Calculated properties

r²SCAN+rVV10 run on β-ZrF4(100) bearing one additional ZrF4 unit, ligand transfer F* + Sn(acac)2 → acac* + SnF(acac), which hands acac to the added Zr atom (originally bonded to 6 F), 1.54 nm² surface cell (remark: the product has a lower form) finished: final-state O-Zr distance between the intended bonding atoms = 2.91 Å